Relaxed structures from a DFT study of these cases:
- O on N's site with added H near the interface of Si3N4 on the polar faces of Al0.25Ga0.75N
- O on N's site near the interface of Si3N4 on the polar faces of Al0.25Ga0.75N

They can include metastable forms and reference structures, such as a clean host or a free molecule. Learned potentials proposed many of the starting structures, and made any amorphous part.

A periodic cell (Al20Ga55H22N145OSi50, charge +1, net moment 1 μB), relaxed in r2SCAN:
293
Lattice="11.4786 0 0 -0.4415 11.4701 0 -0.3003 -0.2072 23.7841" pbc="T T T"
H 7.264 10.321 0.018
N 10.189 1.192 0.476
N 0.032 6.623 0.543
N 9.167 4.397 0.679
N 6.982 1.972 0.781
N 3.823 2.707 0.835
N 0.742 3.511 0.839
N 6.079 5.019 0.766
N 2.114 8.892 0.835
N 10.552 9.67 0.82
N 4.295 11.074 0.777
N 1.625 0.407 0.947
N 3.09 5.796 0.944
N 8.292 7.362 0.92
N 5.229 8.036 0.902
N 7.459 10.418 1.004
Ga 8.734 2.485 1.235
Ga 10.129 7.848 1.326
Al 9.241 10.96 1.308
Ga 6.526 0.271 1.419
Ga 3.349 0.886 1.433
Al 0.395 1.67 1.353
Ga 5.678 3.179 1.388
Ga 10.943 4.86 1.391
Ga 7.825 5.559 1.435
Al 4.752 6.262 1.439
Ga 1.784 7.042 1.364
Al 0.827 10.179 1.409
Ga 2.568 4.088 1.452
Ga 6.972 8.628 1.528
Ga 3.889 9.325 1.487
N 8.782 2.497 3.249
N 9.221 10.923 3.232
N 0.347 1.742 3.273
N 5.648 3.304 3.349
N 10.956 4.828 3.304
N 10.088 7.827 3.296
N 0.844 10.065 3.324
N 6.517 0.195 3.369
N 3.477 0.941 3.384
N 2.563 4.047 3.403
N 7.81 5.526 3.36
N 4.811 6.32 3.363
N 1.727 7.106 3.366
N 6.929 8.607 3.441
N 3.88 9.314 3.416
Ga 1.672 0.432 3.917
Ga 10.089 1.227 3.942
Ga 6.987 2.002 3.921
Ga 9.194 4.267 3.934
Al 3.03 5.819 3.913
Ga 8.302 7.325 3.943
Ga 10.535 9.637 3.925
Ga 3.889 2.741 3.978
Ga 0.795 3.503 3.961
Al 6.066 5.04 3.953
Ga -0.034 6.587 3.964
Al 5.196 8.07 3.998
Al 2.123 8.85 3.992
Ga 7.448 10.428 3.958
Ga 4.334 11.134 4.028
N 6.074 5.021 5.838
N 2.982 5.837 5.847
N 1.678 0.44 5.898
N 10.092 1.202 5.902
N 6.979 1.945 5.898
N 3.877 2.737 5.923
N 0.764 3.529 5.922
N 9.247 4.277 5.889
N -0.033 6.531 5.925
N 8.29 7.331 5.89
N 5.167 8.122 5.882
N 2.145 8.848 5.9
N 10.52 9.611 5.901
N 7.423 10.449 5.917
N 4.363 11.119 5.985
Ga 7.844 5.508 6.447
Ga 10.081 7.81 6.406
Al 6.543 0.202 6.528
Ga 8.754 2.476 6.506
Ga 5.652 3.237 6.517
Ga 2.558 4.041 6.513
Al 10.972 4.781 6.516
Ga 4.759 6.31 6.5
Al 1.71 7.092 6.48
Ga 6.947 8.648 6.462
Al 3.874 9.362 6.519
Ga 3.442 0.95 6.554
Ga 0.378 1.724 6.561
Ga 0.812 10.132 6.567
Ga 9.211 10.893 6.559
O 9.983 7.635 8.318
N 6.547 0.199 8.438
N 10.981 4.784 8.425
N 7.777 5.481 8.382
N 1.697 7.113 8.381
N 6.923 8.637 8.414
N 3.904 9.33 8.415
N 3.428 1 8.519
N 0.416 1.702 8.54
N 8.753 2.49 8.452
N 5.614 3.258 8.478
N 2.601 4.011 8.481
N 4.814 6.315 8.469
N 0.836 10.206 8.547
N 9.233 10.896 8.52
Ga 8.174 7.281 8.884
Ga 9.183 4.296 9.019
Al 6.066 4.997 9.031
Ga -0.031 6.572 9.026
Al 5.2 8.094 9.016
Ga 10.086 1.237 9.121
Ga 6.975 1.988 9.087
Al 3.888 2.755 9.092
Ga 0.838 3.515 9.135
Ga 3.01 5.817 9.078
Ga 2.137 8.877 9.131
Ga 7.449 10.406 9.096
Ga 4.314 11.135 9.06
Al 1.732 0.474 9.174
Ga 10.581 9.747 9.362
N 8.133 7.262 10.799
N 9.184 4.339 10.948
N 6.082 4.972 10.929
N 5.224 8.097 10.908
N 3.9 2.79 10.994
N 2.973 5.855 11.028
N 0.001 6.687 10.953
H 9.132 7.237 10.965
N 4.284 11.062 11.007
N 1.748 0.537 11.099
N 10.071 1.343 11.062
N 7.042 1.988 11.063
N 0.811 3.536 11.134
N 2.189 8.844 11.108
N 7.475 10.422 11.066
Ga 10.955 4.894 11.543
N 10.675 10.026 11.452
Ga 6.484 0.174 11.598
Al 8.784 2.602 11.582
Ga 5.656 3.216 11.639
Ga 7.776 5.527 11.611
Ga 4.786 6.28 11.553
Ga 6.974 8.635 11.573
Al 3.952 9.283 11.611
Ga 3.527 1.015 11.706
Al 0.361 1.743 11.66
Al 1.727 7.087 11.685
Ga 2.601 4.073 11.787
Ga 10.561 8.196 11.775
Ga 9.123 11.126 11.874
Ga 1.089 10.27 11.968
H 0.241 1.532 13.234
H 3.798 1.159 13.295
N 6.103 0.011 13.426
N 8.934 2.962 13.392
N 5.022 6.113 13.447
N 6.995 8.281 13.436
N 10.807 5.206 13.464
N 8.094 5.784 13.486
N 1.391 7.195 13.546
N 10.019 7.815 13.508
N 4.082 8.698 13.557
N 5.571 3.153 13.718
N 2.949 4.295 13.658
N 9.019 0.03 13.845
H 6.544 3.394 13.942
H -0.01 4.524 13.879
Si 9.156 4.575 13.947
N 1.646 9.875 13.859
Si 8.405 7.427 14
Si 5.502 7.62 14.046
H 4.29 9.632 13.953
Si 4.557 4.663 14.213
Si -0.191 6.823 14.155
H 0.446 2.651 14.305
Si 2.413 8.364 14.335
Si 5.574 1.346 14.442
H 9.324 11.006 14.394
Si 6.95 11.212 14.511
Si 8.821 1.754 14.594
N 0.551 3.398 15.006
Si 2.175 3.904 15.126
Si 0.91 10.619 15.14
N 7.238 1.41 15.154
N 1.519 0.821 15.389
N 10.677 10.648 15.54
N 9.208 4.332 15.611
N 3.376 2.742 15.702
N 8.476 7.865 15.705
N 4.649 0.46 15.773
N 10.091 1.847 15.781
N 5.699 7.66 15.754
N 6.59 10.183 15.794
N 4.71 4.842 15.943
N -0.377 6.79 15.886
Si 10.622 3.464 16.041
N 2.817 8.046 16.012
Si -0.108 0.812 16.15
Si 3.021 1.185 16.152
H 9.039 5.115 16.229
N 1.951 5.26 16.248
Si 7.044 8.595 16.3
Si 4.542 3.349 16.842
Si 9.806 7.588 16.761
Si 4.382 7.929 16.757
N 1.289 10.024 16.769
Si 5.266 10.867 16.789
H 6.423 2.068 16.929
Si 0.505 5.746 17.027
Si 3.445 5.399 17.057
Si -0.366 10.2 17.166
N 4.249 9.574 17.394
N 11.078 4.21 17.481
Si 2.514 9.164 17.47
N 5.695 2.367 17.584
H 6.812 6.043 17.692
N 2.591 1.36 17.795
N 10.299 8.916 17.802
N -0.15 0.317 17.869
N 9.397 6.432 17.945
N 6.852 0.123 18.036
N 4.061 6.703 17.956
N 7.088 8.766 18.011
N 3.491 4.008 18.052
H 2.035 0.622 18.202
H 8.734 2.14 18.528
N 0.606 6.747 18.454
Si 7.925 5.989 18.653
Si 7.37 10.361 18.742
Si 2.669 2.738 18.799
Si 10.059 3.883 18.921
Si 5.912 1.278 19.016
N 9.64 2.204 18.986
N 8.353 4.426 19.2
Si 10.565 6.51 19.235
N 2.109 8.845 19.199
Si 10.356 0.683 19.287
N 8.976 10.669 19.367
Si 10.107 9.294 19.508
Si 6.5 8.123 19.578
Si 4.274 6.277 19.683
N 4.975 -0.065 19.812
N 1.294 3.027 19.827
Si 1.605 7.266 19.808
N 10.927 4.977 19.942
N 3.809 2.303 19.981
N 5.423 4.902 20.022
N 2.565 5.858 20.136
N 7.495 6.859 20.104
N 4.892 7.923 20.13
N 6.398 2.476 20.236
N 9.896 7.768 20.178
N 6.637 9.752 20.177
Si 7.107 4.045 20.298
N 2.138 0.317 20.364
Si 1.715 10.062 20.442
Si 1.124 4.652 20.478
N -0.03 9.885 20.46
Si 4.892 3.369 20.617
Si 3.771 0.741 20.652
Si 4.778 9.735 20.662
Si 1.123 1.593 20.911
N 10.984 0.931 21.002
H -0.389 10.7 20.975
Si 8.69 7.369 21.329
N 0.702 7.366 21.425
H 0.162 8.231 21.384
N 3.134 9.874 21.535
Si 7.256 10.091 21.777
N 8.362 0.28 22.014
N 7.342 4.32 22.037
N 0.771 4.825 22.191
N 9.541 6.025 22.221
N 8.201 8.742 22.183
H 7.556 0.827 22.34
N 4.067 0.94 22.332
N 4.5 3.646 22.271
N 5.527 10.146 22.266
Si 9.801 1.252 22.374
N 1.662 2.291 22.398
N 10.102 3.031 22.379
H 5.466 6.142 22.398
Si -0.169 6.237 22.505
Si 8.951 4.399 22.689
Si 5.757 4.75 22.796
Si 4.044 10.825 22.811
Si 3.416 2.409 22.898
Si 0.364 3.343 22.898
H 1.887 8.668 23.597
H 10.197 9.439 23.579
H 7.938 7.313 23.692
H 4.956 7.889 23.665

A periodic cell (Al20Ga55H22N145OSi50, charge +2), relaxed in HSE06:
293
Lattice="11.4786 0 0 -0.4415 11.4701 0 -0.3003 -0.2072 23.7841" pbc="T T T"
H 7.29 10.319 0.029
N 10.195 1.206 0.48
N 0.037 6.635 0.543
N 9.173 4.412 0.685
N 6.989 1.987 0.816
N 3.83 2.72 0.835
N 0.748 3.526 0.842
N 6.087 5.032 0.768
N 2.121 8.905 0.85
N 10.56 9.684 0.838
N 4.303 11.081 0.774
N 8.304 7.376 0.933
N 5.243 8.047 0.923
N 1.633 0.422 0.978
N 3.096 5.81 0.99
N 7.468 10.425 1.016
Ga 8.744 2.501 1.236
Ga 10.139 7.86 1.333
Al 9.249 10.977 1.315
Ga 6.533 0.279 1.417
Ga 3.364 0.899 1.431
Al 0.4 1.685 1.356
Ga 5.683 3.198 1.393
Ga 10.95 4.875 1.391
Ga 7.83 5.575 1.44
Ga 1.783 7.057 1.369
Al 0.836 10.193 1.422
Ga 2.573 4.093 1.456
Al 4.765 6.273 1.453
Ga 6.985 8.636 1.547
Ga 3.899 9.335 1.491
N 9.225 10.944 3.243
N 0.351 1.763 3.281
N 8.788 2.521 3.26
N 10.959 4.85 3.315
N 10.097 7.846 3.313
N 0.856 10.081 3.338
N 6.522 0.21 3.374
N 3.492 0.96 3.386
N 5.656 3.327 3.361
N 2.569 4.056 3.411
N 7.822 5.552 3.377
N 4.826 6.334 3.381
N 1.728 7.119 3.381
N 3.893 9.327 3.423
N 6.946 8.619 3.466
Ga 1.684 0.455 3.899
Ga 10.092 1.251 3.937
Ga 6.993 2.019 3.913
Ga 9.198 4.288 3.942
Al 3.039 5.832 3.901
Ga 10.543 9.66 3.915
Ga 3.899 2.759 3.98
Ga 0.799 3.525 3.959
Al 6.082 5.058 3.969
Ga -0.031 6.606 3.976
Ga 8.321 7.344 3.966
Al 5.207 8.083 4.005
Al 2.136 8.861 3.99
Ga 7.449 10.447 3.956
Ga 4.341 11.149 4.026
N 2.993 5.847 5.846
N 1.688 0.467 5.89
N 10.091 1.232 5.904
N 6.983 1.965 5.902
N 3.887 2.756 5.931
N 0.764 3.551 5.927
N 9.243 4.305 5.909
N 6.101 5.046 5.865
N 8.33 7.367 5.942
N 5.183 8.133 5.894
N 2.159 8.859 5.901
N 10.532 9.657 5.896
N 7.42 10.468 5.92
N -0.037 6.561 5.958
N 4.366 11.134 5.987
Ga 10.12 7.875 6.421
Al 6.541 0.223 6.521
Ga 3.45 0.968 6.547
Ga 0.382 1.742 6.546
Ga 8.751 2.501 6.504
Ga 5.659 3.257 6.52
Ga 2.562 4.055 6.507
Al 10.97 4.798 6.518
Ga 7.862 5.548 6.477
Ga 4.764 6.322 6.499
Al 1.726 7.102 6.474
Ga 6.954 8.669 6.467
Al 3.889 9.374 6.512
Ga 0.837 10.157 6.529
Ga 9.202 10.926 6.53
N 6.537 0.221 8.436
N 10.962 4.806 8.432
N 7.821 5.575 8.44
N 1.715 7.11 8.375
O 10.115 7.919 8.438
N 6.935 8.653 8.428
N 3.918 9.333 8.41
N 3.422 1.001 8.517
N 0.408 1.705 8.529
N 8.746 2.512 8.462
N 5.623 3.287 8.489
N 2.595 4.014 8.479
N 4.819 6.319 8.473
N 0.843 10.191 8.518
N 9.208 10.907 8.497
Ga 8.25 7.385 8.909
Ga 9.172 4.312 9.035
Al 6.084 5.029 9.035
Ga 0.011 6.562 9.03
Al 5.208 8.092 9.013
Ga 10.079 1.252 9.103
Ga 6.966 2.001 9.09
Al 3.883 2.759 9.087
Ga 0.837 3.514 9.13
Ga 3.018 5.812 9.081
Ga 2.161 8.867 9.111
Ga 7.418 10.428 9.089
Ga 4.308 11.139 9.057
Al 1.725 0.47 9.159
Ga 10.592 9.815 9.235
N 8.482 7.498 10.815
N 6.045 4.958 10.942
H 8.804 6.533 10.904
N -0.038 6.667 10.936
N 5.224 8.067 10.905
N 10.06 1.299 11.047
N 3.86 2.753 10.99
N 9.142 4.34 10.977
N 2.938 5.841 11.03
N 4.269 11.04 11
N 1.687 0.463 11.079
N 7.028 1.971 11.068
N 0.788 3.512 11.126
N 2.184 8.81 11.075
N 7.444 10.381 11.054
N 10.593 9.82 11.216
Ga 10.951 4.877 11.55
Ga 6.463 0.147 11.603
Al 0.349 1.711 11.647
Al 8.782 2.555 11.587
Ga 5.601 3.15 11.644
Ga 4.733 6.275 11.569
Ga 6.968 8.582 11.575
Al 3.936 9.261 11.602
Ga 3.468 0.956 11.705
Al 1.67 7.082 11.679
Ga 10.214 8.009 11.655
Ga 2.58 4.056 11.792
Ga 7.648 5.29 11.805
Ga 9.119 11.052 11.795
Ga 0.996 10.153 11.894
H 0.23 1.494 13.22
H 3.694 1.103 13.28
N 6.104 0.014 13.432
N 8.946 2.953 13.387
N 5.035 6.079 13.445
N 6.988 8.231 13.426
N 10.815 5.2 13.467
N 8.103 5.752 13.537
N 1.387 7.168 13.541
N 9.995 7.804 13.5
N 4.067 8.673 13.543
N 5.56 3.119 13.726
N 2.943 4.284 13.657
N 9.032 0.002 13.81
N 1.588 9.839 13.813
H 6.532 3.361 13.944
H 0.006 4.533 13.891
H 4.28 9.602 13.942
Si 9.201 4.551 13.975
Si 8.403 7.418 14.028
Si 5.489 7.594 14.05
Si -0.201 6.839 14.142
Si 4.542 4.639 14.225
H 0.46 2.637 14.326
Si 2.391 8.349 14.321
H 9.334 10.988 14.372
Si 5.609 1.337 14.475
Si 6.964 11.196 14.502
Si 8.85 1.73 14.584
N 0.558 3.393 15.011
N 7.271 1.392 15.148
Si 2.177 3.906 15.136
Si 0.907 10.606 15.117
N 1.532 0.807 15.378
N 10.681 10.647 15.528
N 9.22 4.305 15.627
N 3.379 2.744 15.7
N 5.695 7.655 15.749
N 8.466 7.856 15.717
N 4.663 0.472 15.773
N 10.114 1.835 15.765
N 6.594 10.176 15.787
N 4.701 4.838 15.945
N -0.388 6.786 15.875
N 2.815 8.046 15.998
Si -0.088 0.8 16.145
Si 3.026 1.187 16.149
Si 10.638 3.448 16.056
H 9.052 5.087 16.246
N 1.946 5.26 16.251
Si 7.036 8.591 16.307
Si 4.376 7.93 16.749
N 1.287 10.014 16.744
Si 4.535 3.348 16.85
Si 9.806 7.582 16.766
Si 5.273 10.867 16.79
H 6.424 2.067 16.943
Si 0.496 5.75 17.024
Si 3.438 5.4 17.061
Si -0.362 10.193 17.155
N 4.244 9.575 17.373
N 11.085 4.213 17.486
Si 2.512 9.162 17.456
N 5.687 2.363 17.584
H 6.817 6.047 17.703
N 2.585 1.368 17.787
N 10.297 8.915 17.793
N -0.141 0.31 17.86
N 9.405 6.425 17.948
N 6.839 0.124 18.035
N 4.055 6.708 17.951
N 7.08 8.771 18.013
N 3.492 4.011 18.058
H 2.032 0.63 18.195
N 0.604 6.754 18.444
H 8.725 2.155 18.592
Si 7.933 5.992 18.663
Si 7.366 10.367 18.74
Si 2.676 2.736 18.804
Si 10.069 3.893 18.926
Si 5.894 1.285 19.021
N 9.662 2.213 18.974
N 8.364 4.431 19.214
Si 10.571 6.517 19.239
N 2.111 8.85 19.186
Si 10.368 0.685 19.281
N 8.977 10.677 19.353
Si 10.106 9.302 19.496
Si 6.501 8.127 19.579
Si 4.276 6.283 19.68
N 4.979 -0.067 19.815
N 1.31 3.037 19.837
Si 1.605 7.271 19.795
N 10.941 4.986 19.944
N 3.832 2.291 19.968
N 5.425 4.909 20.031
N 2.566 5.866 20.129
N 7.498 6.863 20.108
N 4.893 7.929 20.123
N 6.404 2.487 20.232
N 9.893 7.779 20.175
N 6.641 9.755 20.177
Si 7.108 4.058 20.304
N 2.139 0.325 20.358
N -0.026 9.894 20.438
Si 1.719 10.069 20.427
Si 1.135 4.665 20.48
Si 4.899 3.369 20.617
Si 3.772 0.733 20.657
Si 4.783 9.741 20.659
Si 1.129 1.602 20.913
N 10.991 0.937 21.003
H -0.383 10.704 20.958
Si 8.69 7.377 21.329
N 0.695 7.367 21.403
H 0.15 8.227 21.353
N 3.139 9.893 21.522
Si 7.261 10.092 21.776
N 8.375 0.277 22.022
N 7.345 4.328 22.042
N 0.777 4.833 22.194
N 9.544 6.032 22.221
N 8.197 8.742 22.189
H 7.564 0.836 22.306
N 4.065 0.945 22.335
N 4.505 3.646 22.27
N 5.53 10.15 22.261
Si 9.81 1.257 22.375
N 1.664 2.297 22.404
N 10.106 3.037 22.388
H 5.455 6.145 22.398
Si -0.169 6.241 22.494
Si 8.956 4.408 22.692
Si 5.759 4.755 22.793
Si 4.05 10.832 22.805
Si 3.419 2.416 22.896
Si 0.366 3.351 22.899
H 1.888 8.687 23.614
H 10.21 9.456 23.6
H 7.951 7.337 23.707
H 4.977 7.892 23.687

A periodic cell (Al20Ga55H22N145OSi50, charge +2), relaxed in HSE06:
293
Lattice="11.4786 0 0 -0.4415 11.4701 0 -0.3003 -0.2072 23.7841" pbc="T T T"
H 7.305 10.232 0.052
N 10.202 1.202 0.467
N 0.043 6.626 0.529
N 9.18 4.402 0.668
N 6.088 5.024 0.747
N 6.998 1.984 0.791
N 3.832 2.714 0.823
N 0.751 3.521 0.83
N 2.12 8.896 0.828
N 10.57 9.68 0.807
N 4.302 11.079 0.759
N 1.638 0.415 0.966
N 3.097 5.802 0.958
N 8.304 7.377 0.952
N 5.259 8.044 0.952
N 7.472 10.403 1.036
Ga 8.754 2.491 1.216
Al 0.407 1.681 1.342
Ga 10.161 7.854 1.292
Al 9.265 10.973 1.281
Ga 6.529 0.279 1.374
Ga 3.366 0.898 1.419
Ga 5.685 3.189 1.37
Ga 2.576 4.087 1.439
Ga 10.955 4.869 1.378
Ga 7.831 5.552 1.402
Al 4.763 6.252 1.423
Ga 1.79 7.047 1.351
Al 0.842 10.188 1.407
Ga 3.889 9.339 1.462
Ga 6.993 8.625 1.594
N 8.796 2.499 3.243
N 9.258 10.944 3.211
N 6.515 0.218 3.337
N 0.365 1.756 3.268
N 5.66 3.318 3.341
N 10.967 4.842 3.303
N 7.829 5.511 3.337
N 4.821 6.303 3.349
N 10.14 7.838 3.27
N 0.859 10.073 3.325
N 3.497 0.952 3.375
N 2.576 4.045 3.394
N 1.745 7.109 3.367
N 3.879 9.329 3.393
N 6.96 8.602 3.564
Ga 1.693 0.448 3.896
Ga 10.116 1.251 3.932
Ga 6.995 2.022 3.904
Ga 9.214 4.258 3.931
Al 3.038 5.81 3.9
Ga 8.419 7.25 3.879
Al 5.122 8.045 3.94
Ga 10.557 9.648 3.912
Ga 7.489 10.541 3.882
Ga 3.905 2.75 3.973
Ga 0.81 3.515 3.952
Al 6.086 5.041 3.953
Ga -0.006 6.59 3.97
Al 2.131 8.854 3.984
Ga 4.343 11.145 4.018
N 6.11 5.04 5.844
N 3.005 5.839 5.839
N 5.17 8.114 5.841
Ga 6.997 8.619 5.755
N 1.697 0.453 5.883
N 10.1 1.212 5.892
N 6.99 1.948 5.887
N 3.898 2.745 5.92
N 0.777 3.539 5.912
N 9.255 4.288 5.889
N -0.027 6.554 5.947
N 8.377 7.317 5.862
N 2.17 8.85 5.892
N 10.534 9.639 5.889
N 7.436 10.467 5.873
N 4.378 11.121 5.974
Ga 10.13 7.861 6.446
Al 6.547 0.21 6.526
Ga 0.391 1.732 6.547
Ga 8.762 2.485 6.501
Ga 5.669 3.247 6.52
Ga 2.573 4.044 6.511
Al 10.984 4.785 6.509
Ga 7.87 5.526 6.475
Ga 4.778 6.305 6.508
Al 1.738 7.092 6.478
Al 3.898 9.369 6.516
Ga 0.843 10.146 6.537
Ga 9.216 10.911 6.543
Ga 3.458 0.961 6.552
H 6.858 8.902 7.67
N 6.55 0.213 8.434
N 8.757 2.5 8.445
N 10.985 4.794 8.407
N 7.833 5.561 8.412
N 1.723 7.104 8.371
O 10.091 7.895 8.445
N 3.924 9.327 8.407
N 3.431 0.996 8.516
N 0.418 1.697 8.52
N 5.634 3.289 8.478
N 2.612 4.007 8.474
N 4.829 6.324 8.468
N 0.837 10.179 8.516
N 9.211 10.9 8.499
N 6.939 8.665 8.644
Ga 9.199 4.3 9.032
Ga 0.022 6.542 9.039
Ga 8.271 7.316 9.04
Ga 10.093 1.253 9.116
Ga 6.976 2.01 9.096
Al 3.901 2.757 9.102
Ga 0.853 3.506 9.135
Al 6.099 5.03 9.055
Ga 3.026 5.804 9.095
Al 5.161 8.08 9.089
Ga 2.158 8.861 9.124
Ga 4.316 11.136 9.076
Al 1.73 0.461 9.166
Ga 7.444 10.496 9.191
Ga 10.588 9.804 9.263
N 9.193 4.32 10.946
N 6.128 5.008 10.941
N -0.029 6.655 10.93
N 8.352 7.392 10.913
N 5.203 8.084 10.949
N 3.903 2.769 10.997
N 2.959 5.844 11.033
N 4.269 11.049 11.009
N 1.682 0.448 11.077
N 10.065 1.297 11.052
N 7.036 1.989 11.059
N 0.817 3.501 11.121
N 2.181 8.811 11.079
N 7.435 10.432 11.111
N 10.554 9.761 11.222
Ga 10.964 4.863 11.538
Ga 6.453 0.19 11.628
Al 8.784 2.585 11.585
Ga 5.665 3.233 11.645
Ga 7.858 5.619 11.598
Ga 4.776 6.266 11.582
Ga 10.099 7.906 11.625
Ga 6.978 8.605 11.593
Al 3.925 9.274 11.638
Ga 3.468 0.972 11.711
Al 0.355 1.708 11.65
Al 1.671 7.078 11.685
Ga 2.605 4.057 11.794
Ga 9.128 11.054 11.83
Ga 0.961 10.125 11.897
H 0.237 1.487 13.222
H 3.65 1.109 13.284
N 6.095 0.044 13.449
N 8.948 2.949 13.383
N 10.8 5.203 13.451
N 8.083 5.769 13.495
N 5.011 6.101 13.464
N 1.384 7.162 13.544
N 9.986 7.814 13.499
N 6.977 8.267 13.457
N 4.054 8.693 13.567
N 5.576 3.142 13.737
N 2.951 4.283 13.66
N 9.032 0.008 13.825
N 1.57 9.835 13.815
H 6.545 3.401 13.95
H -0.015 4.537 13.882
Si 9.158 4.567 13.938
Si 8.392 7.41 14.024
H 4.258 9.618 13.976
Si -0.217 6.842 14.127
Si 5.484 7.612 14.057
Si 4.549 4.652 14.23
H 0.457 2.648 14.316
Si 2.378 8.347 14.327
H 9.327 10.993 14.396
Si 5.626 1.369 14.492
Si 6.961 11.205 14.509
Si 8.852 1.742 14.584
N 0.556 3.401 15.004
Si 2.176 3.911 15.131
Si 0.898 10.612 15.115
N 7.279 1.401 15.169
N 1.531 0.813 15.379
N 10.673 10.66 15.53
N 9.21 4.319 15.599
N 3.377 2.751 15.706
N 8.46 7.856 15.72
N 4.666 0.486 15.78
N 10.113 1.847 15.771
N 5.686 7.66 15.761
N 6.587 10.183 15.793
N -0.391 6.792 15.87
Si 10.626 3.467 16.033
N 4.701 4.843 15.955
N 2.804 8.05 16.008
Si -0.089 0.814 16.145
Si 3.027 1.191 16.147
H 9.032 5.099 16.215
N 1.943 5.262 16.253
Si 7.032 8.594 16.302
N 1.279 10.023 16.744
Si 9.802 7.585 16.758
Si 4.369 7.936 16.754
Si 5.268 10.872 16.789
H 6.425 2.077 16.945
Si 4.534 3.353 16.852
Si 0.489 5.756 17.013
Si 3.434 5.403 17.061
Si -0.37 10.201 17.151
N 4.236 9.583 17.377
N 11.071 4.221 17.473
Si 2.504 9.168 17.45
N 5.688 2.37 17.59
H 6.806 6.058 17.703
N 2.585 1.367 17.787
N 10.295 8.918 17.792
N -0.144 0.316 17.861
N 9.399 6.434 17.948
N 6.841 0.125 18.038
N 4.047 6.711 17.956
N 7.077 8.774 18.012
N 3.49 4.015 18.064
H 2.026 0.631 18.189
N 0.598 6.754 18.443
H 8.742 2.151 18.533
Si 7.928 5.998 18.656
Si 7.365 10.366 18.738
Si 2.67 2.738 18.797
Si 10.062 3.897 18.911
Si 5.902 1.284 19.015
N 9.652 2.215 18.978
N 8.355 4.434 19.201
Si 10.564 6.521 19.235
N 2.107 8.851 19.184
Si 10.361 0.688 19.272
N 8.974 10.678 19.357
Si 10.105 9.303 19.492
Si 6.498 8.127 19.573
Si 4.269 6.284 19.675
N 4.98 -0.066 19.815
N 1.3 3.036 19.828
Si 1.602 7.271 19.785
N 10.931 4.986 19.939
N 3.815 2.296 19.974
N 5.422 4.911 20.034
N 2.56 5.866 20.127
N 7.493 6.864 20.108
N 4.891 7.93 20.123
N 6.396 2.486 20.231
N 9.888 7.782 20.178
N 6.64 9.754 20.178
Si 7.103 4.056 20.29
N 2.136 0.322 20.355
N -0.029 9.891 20.443
Si 1.714 10.066 20.422
Si 1.129 4.665 20.465
Si 3.769 0.735 20.646
Si 4.893 3.369 20.607
Si 4.781 9.737 20.651
Si 1.127 1.602 20.9
N 10.988 0.937 20.995
H -0.385 10.705 20.957
Si 8.682 7.377 21.326
H 0.146 8.226 21.348
N 0.693 7.367 21.4
N 3.135 9.887 21.52
Si 7.255 10.088 21.775
N 8.374 0.27 22.028
N 7.346 4.327 22.03
N 0.775 4.829 22.182
N 9.541 6.033 22.221
N 8.181 8.732 22.206
H 7.564 0.832 22.307
N 4.063 0.943 22.327
N 4.502 3.647 22.263
N 5.528 10.144 22.264
Si 9.812 1.255 22.356
N 1.663 2.293 22.395
N 10.106 3.033 22.377
H 5.457 6.152 22.395
Si -0.169 6.237 22.476
Si 8.958 4.404 22.673
Si 5.758 4.754 22.767
Si 4.044 10.829 22.787
Si 3.416 2.414 22.881
Si 0.366 3.348 22.885
H 1.879 8.676 23.59
H 10.231 9.458 23.568
H 7.929 7.377 23.729
H 5.035 7.906 23.718
